Simulation summary

formula & space group & case & functional & remark & result \\
\hline
BuSH adsorbed on 4H-SiC(0001), with one OH on each top Si atom & - & coverage 1.02 per nm², intact & HSE06-D3//r²SCAN+rVV10 & not checked against measurements; an idealized termination & adsorption energy (negative if bound) -0.54 eV \\
aqueous conversion of [Fe(CN)4(H2O)2]²⁻ (octahedral, singlet, ligand bound by 4 C) to [Fe(CN)4]²⁻ (tetrahedral, quintet, ligand bound by 4 C) & - & balanced by liquid water; ligand, in any protonation state: cyanide & ωB97M-V/SMD//B3LYP-D4 with no outer waters & not checked against measurements; a species may have a lower form & standard ΔG at 25 °C -12.5 kJ/mol \\
NiCuSb2 & P-3m1 & r2SCAN structure & r²SCAN + spin-orbit coupling + Boltzmann transport with a constant mean free path & not checked against measurements & transverse orbital magnetoresistance ratio averaged over three axes for field times mean free path of 100 T nm 1.1 %; transverse orbital magnetoresistance ratio averaged over three axes for field times mean free path of 1000 T nm 33 %; longitudinal orbital MR (three-axis average, field × mean free path = 100 T nm) 0.67 %; longitudinal orbital MR (three-axis average, field × mean free path = 1000 T nm) 20 % \\
SiHCl3 adsorbed on TiN(111), with a full layer of O in the places of the next N, and H on one O in three & - & coverage 1.08 per nm², intact & r²SCAN+rVV10 & an idealized termination & minimum non-bonding separation of adsorbate Cl from surface H 2.66 Å; largest Δd(Si-Cl) on adsorption 0.001 Å; largest Δd(Si-H) on adsorption 0.001 Å \\
amorphous InGaZnO$_{4}$ generated with a cooling rate of 3 K/ps & - & O atom (neighbours Zn at 1.92 Å (which has 4 O), In at 2.06 Å (6 O), In at 2.16 Å (6 O); 2.36 Å from the defect) at interstitial H (charge 0; as H on metal; nearest metals Zn at 1.7 Å, Ga at 2.1 Å, Ga at 2.6 Å, In at 2.9 Å and In at 3.3 Å) & r2SCAN & a learned potential made the glass; the structure isn't a minimum in HSE06; this form is never the stable one in HSE06 & one-third of the trace of the ¹⁷O hyperfine tensor -48.0 MHz; oxygen-17 principal hyperfine parameter A of smallest magnitude -22.0 MHz; principal value of A(¹⁷O) with the second-largest magnitude -23.0 MHz; largest-magnitude principal value of the ¹⁷O hyperfine tensor -98.0 MHz \\
aqueous-phase scission of the silicon–oxygen bond in Si(OSiH$_{3}$)$_{2}$Cl-OSiH$_{3}$ (a molecular model for SiO$_{2}$) by HF & - & associative attack at 1 molar etchant, with 3 more water molecules included explicitly & ωB97M-V/SMD//B3LYP-D4 & this method missed its lab check; the change with temperature is unreliable & Δ‡G at 80 °C (greatest increase from the reactants or any preceding local minimum) 64.4 kJ/mol; log10 of the reaction rate per bond in 1/s from the Eyring equation at 80 °C with 1 M etchant 3.3 \\
wurtzite GaN doped with Hf (18.8% of cation sites), charge-compensated by cation vacancies (6.25% of cation sites) & - & zero pressure, one Ga$_{36}$Hf$_{9}$N$_{48}$ SQS, single-domain state & r²SCAN+rVV10 & functionals disagree widely & piezoelectric tensor component e33 at fixed internal coordinates -0.74 C/m2; internal-strain contribution to the piezoelectric constant e33 1.92 C/m2 \\
hydroxyl-terminated α-Al$_{2}$O$_{3}$(0001) at a bridging OH coverage of 15.3 nm⁻² & - & C atom (in C8H10O2Ru; bonded to O and Ru; one of 2 alike) of the adsorbed product of the step Ru(dmbd)(CO)3 → Ru(dmbd)(CO)2* + CO (dmbd = 2,3-dimethylbutadiene), areal coverage of 0.73 per square nanometer & r²SCAN ΔSCF on r²SCAN+rVV10 geometries & not checked against measurements; the product may have lower forms & core-level C 1s binding-energy shift (relative to C bonded to O and Ru in gaseous Ru(dmbd)(CO)3) -1.54 eV; initial-state part of the C 1s shift (relative to C bonded to O and Ru in gaseous Ru(dmbd)(CO)3) -0.71 eV; final-state (screening) part of the C 1s shift (relative to C bonded to O and Ru in gaseous Ru(dmbd)(CO)3) -0.83 eV \\
a regular Si-Si bond with added H near the interface of nitrided SiO2 on Si(001) & - & 1.2 Å into the Si from interface 1 & HISS & one site in one model; the defect moves or rebonds away from this site; not checked against measurements & E$_{b}$(H) at constant q = 0 (vs. free H atom, E$_{b}$ > 0 means bound) 1.52 eV \\
thermal ALD of Ir on Ir(111) from Ir(Me-amd)(CO)2, then H2O & - & doses: 10 Pa for 2 s then 100 Pa for 10 s, with 5 s purges, Me-amd: N,N'-dimethylacetamidinate & a mean-field microkinetic model on RPBE//rev-vdW-DF2 (worse than guessing on published processes) & this model missed its lab check; the model has no sink for the precursor's carbon, so any that stays limits growth; self-limited growth; growth that counts as self-limited may still rise with the dose & net Ir growth per cycle at 400 °C 0.72 atoms/nm² \\
the aqueous cleavage of the Si-O bond of Si(OH)3-OHf(OH)3 (a cluster model of a silicate of Hf) by OH⁻ & - & 3 further explicit waters, etchant at 1 mol/L, associative path & ωB97M-V/C-PCM//B3LYP-D4 & this method missed its lab check; the change with temperature is unreliable; the metal has fewer neighbors than in many solids, so may react far more easily than its film; the metal may hold too few waters; forms with a further bridge, which can be much lower, were left out & log10 of the reaction rate per bond in 1/s from the Eyring equation at 80 °C with 1 M etchant 0.9 \\
perovskite modification of BaZrO$_{3}$ & - & (110) film coherently strained by -2% in plane, Imma space group & PBEsol & not checked against measurements & softest optical mode frequency at Γ (20 atoms per cell, LO-TO splitting not included) 56 1/cm; Gamma-point frequency of the top optical branch (20-atom cell, nonanalytic term omitted) 808 1/cm \\
V_O in a-In-Ga-O (In:Ga = 1:5) & - & 180-atom supercell, sample 5 & DD-PBE0 & a learned potential made the glass; not checked against measurements & effective long-range hopping barrier with the deepest site as energy zero, charge +2 1.65 eV \\
Ta_Cu in the outermost atomic layer of Cu(111) & - & - & rev-vdW-DF2 & this method missed its lab check on pure metals & energy to replace one copper atom with tantalum using the elemental solids as reservoirs 1.64 eV; energy of the impurity at this site relative to the same kind of site 4.1 Å deep (negative means more stable here) 0.44 eV \\
gas-phase ion-pair formation e⁻ + ZnH(NEt2) → ZnH⁻ + NEt2⁺ (rearranged) + e⁻ & - & - & ωB97M-V//ωB97X-D3(BJ) & not checked against measurements & thermodynamic threshold (T = 0 K) 7.31 eV \\
clean Si0.25Ge0.75(001)-2×1 & - & band of the antisymmetric Si-H stretch of SiH3 bonded to Si (one mode per cell) at the reacting site after the step Si2H6(g) → Si2H5* + H* (at the two atoms of one dimer (bare Si and bare Si)), 2.5 nm² supercell & PBEsol & not checked against measurements; the product may have lower forms; rough, from few k-points & total in-plane IR intensity per cell (both components added) 26 km/mol \\
m-zirconia & - & defect pair of Hf at the Zr position and H in an interstitial position (Hf$_\text{Zr}$–H$_\text{i}$), charge +1, C1 symmetry, local vibrational mode: the highest of 2, mainly a stretch of O-H & r2SCAN & - & harmonic vibrational wavenumber 3511 1/cm; harmonic vibrational frequency of the deuterated defect (H → D) 2552 1/cm; harmonic wavenumber after ¹⁶O → ¹⁸O isotopic substitution of one oxygen atom 0.98 Å from the defect's hydrogen 3500 1/cm \\
gaseous TiBr & - & - & ωB97M-V//PBE0-D3(BJ) & - & spin-state splitting E$_{BS}$-doublet − E$_{quartet}$ 31.4 kJ/mol \\
gas-phase dissociation HfCp(NMe2)2 → Hf(NMe2)2 + Cp & - & - & r²SCAN-D4//ωB97X-D3(BJ) & not checked against measurements & 0 K bond dissociation energy 4.39 eV \\
wurtzite CoO(0001) with 5.7 bridging OH per nm² (a model of cobalt's native oxide) & - & reaction O-H* + SiMe3(NMe2) → O-SiMe3* + HNMe2 (SiMe3(NMe2) = (dimethylamino)trimethylsilane), 1.40 nm² cell & rev-vdW-DF2//r²SCAN+rVV10 & not checked against measurements; this method nearly closes the oxide's gap & reaction energy with the products still adsorbed, referenced to the separated reactants -0.99 eV; reaction energy including product desorption, relative to the separated reactants -0.68 eV; desorption energy of the gaseous by-product 0.31 eV \\
thermal ALD of ruthenium films on Ru(0001) from RuOF$_{4}$, with B$_{2}$H$_{6}$ as the second reactant & - & doses: 10 Pa for 2 s then 100 Pa for 10 s, with 5 s purges & a mean-field microkinetic model on RPBE//rev-vdW-DF2 (worse than guessing on published processes) & this model missed its lab check; no growth of Ru, with solid B2O3 favoured; that may be false, as this functional puts deposition too far uphill & net Ru growth per cycle at 100 °C 0.00 atoms/nm²; net Ru growth per cycle at 200 °C 0.00 atoms/nm²; net Ru growth per cycle at 300 °C -0.013 atoms/nm² \\
regular Si-N bond near the interface of Si3N4 on Si(001) & - & 0.5 Å into the Si from interface 1, total charge 0, reaction: Si-N + H2O → Si-OH + H-N & r2SCAN & one path at one site in one model; the start is hardly a minimum; only H's modes are counted, with one too many at the saddle; not checked against measurements & ΔZPE of the forward barrier for H 0.000 eV; ΔE$_{ZPE}$‡ (forward, D) 0.000 eV; zero-point shift of the backward barrier, protium 0.023 eV; zero-point energy correction to the reverse barrier for deuterium 0.016 eV; zero-point energy correction to the reaction energy, with hydrogen -0.023 eV; ZPE correction to ΔE$_{rxn}$ with D in place of H -0.016 eV \\
wurtzite-structure GaN with 8.33% of its cation sites occupied by B & - & (0001) film, 0% epitaxial strain, one Ga$_{44}$B$_{4}$N$_{48}$ SQS supercell & r²SCAN+rVV10 & - & volumetric mass density 6.077 g cm⁻³; effective frequency of polar phonons polarised perpendicular to c 570 1/cm; effective polar-mode frequency along the c-axis 538 1/cm \\
gaseous Et2S2 & - & name: diethyl disulfide & r²SCAN-D4//ωB97X-D3(BJ) & not checked against measurements & anion vertical electron detachment energy (VEDE) 1.88 eV \\